Computed values

| Formula | Symmetry | Case | Theory | Remark | Result |
|---|---|---|---|---|---|
| HfRh2Zn | Fm-3m, #225 | - | hybrid DFT (HSE06) | - | N(E) within ~0.2 eV of EF 0.115 states/eV per atom |
| Au2In2BiSb | P-4m2, #115 | - | DFT (LDA) | - | N(E) within ~0.2 eV of EF 0.354 states/eV per atom |
| VIr3 | Pm-3m, #221 | +1.5% uniaxial strain along [001] | DFT (PBEsol) | - | N(E) within ~0.2 eV of EF 0.565 states/eV per atom; Fermi velocity averaged over the Fermi surface 4.687 10⁵ m/s; energy relative to the unstrained structure 4.023 meV atom⁻¹; σ (uniaxial, tension positive) 6.346 GPa |
| WPd2 | Immm, #71 | - | DFT (LDA) | - | N(E) within ~0.2 eV of EF 0.590 states/eV per atom; Fermi velocity averaged over the Fermi surface 4.884 10⁵ m/s |
| NbTiCN | P2/m, #10 | on the lattice of VTiCN | DFT (r2SCAN) | - | N(E) within ~0.2 eV of EF 0.285 states/eV per atom |
| Au2ZnSnSTe3 | Cm | - | optB88-vdW | - | N(E) within ~0.2 eV of EF 0.309 states/eV per atom |
| Cr2Co | Fd-3m, #227 | -1% biaxial strain in the (111) plane | r2SCAN+rVV10 | doubtful: the average over energy may be far from the value at the Fermi level itself, and can even change the other way | N(E) within ~0.2 eV of EF 0.911 states/eV per atom |
| Sc2MoZn | P4/mmm, #123 | - | MS1 | - | N(E) within ~0.2 eV of EF 1.183 states/eV per atom; Fermi velocity averaged over the Fermi surface 3.453 10⁵ m/s |